Computed values

Sc7Cl10 (C2/m, No. 12) by optB88-vdW//rev-vdW-DF2 (remark: not checked against measurements; has imaginary modes; open d shells are described poorly without a U) -> ΔHf(298 K) from Sc(s) and Cl2(g, 1 bar), harmonic approximation -1.943 eV/atom
MnP-type CoP by RPBE//rev-vdW-DF2 (remark: not checked against measurements) -> heat of formation at 298 K from solid cobalt and black phosphorus, with harmonic phonons -0.543 eV/atom
HgI2-type ZnCl2 by rev-vdW-DF2 (remark: not checked against measurements; has imaginary modes) -> ΔHf(298 K) from Zn(s) and Cl2(g, 1 bar), harmonic approximation -1.266 eV/atom
rutile-type RuO2 by rev-vdW-DF2 (remark: not checked against measurements; open d shells are described poorly without a U) -> ΔHf(298 K) from Ru(s) and O2(g, 1 bar), harmonic approximation -1.160 eV/atom
Hf3P2 (Pnma) by r2SCAN+rVV10//rev-vdW-DF2 (remark: not checked against measurements) -> heat of formation at 298 K from solid hafnium and black phosphorus, with harmonic phonons -1.285 eV/atom
HfBr4 (C2/c, No. 15) by optB88-vdW//rev-vdW-DF2 (remark: not checked against measurements; has imaginary modes) -> ΔHf(298 K) from Hf(s) and Br2(g, 1 bar), harmonic approximation -1.714 eV/atom
Cu2P7 (C2/m, No. 12) by RPBE//rev-vdW-DF2 (remark: not checked against measurements) -> heat of formation at 298 K from solid copper and black phosphorus, with harmonic phonons -0.137 eV/atom
orthorhombic RhSi by r2SCAN+rVV10//rev-vdW-DF2 -> heat of formation at 298 K from harmonic phonons -0.850 eV/atom
Zr2Si (I4/mcm) by optB88-vdW//rev-vdW-DF2 -> heat of formation at 298 K from harmonic phonons -0.734 eV/atom
AlB2-type ScB2 (P6/mmm, No. 191) by RPBE//rev-vdW-DF2 (remark: not checked against measurements) -> heat of formation at 298 K from harmonic phonons -0.825 eV/atom
Sc3P2 (Pnma, No. 62) by r2SCAN+rVV10//rev-vdW-DF2 (remark: not checked against measurements; counts from a magnetic state of an element, which rev-vdW-DF2 finds nonmagnetic) -> heat of formation at 298 K from solid scandium and black phosphorus, with harmonic phonons -1.452 eV/atom
NiH (Fm-3m) by optB88-vdW//rev-vdW-DF2 (remark: not checked against measurements) -> ΔHf(298 K) from Ni(s) and H2(g, 1 bar), harmonic approximation -0.014 eV/atom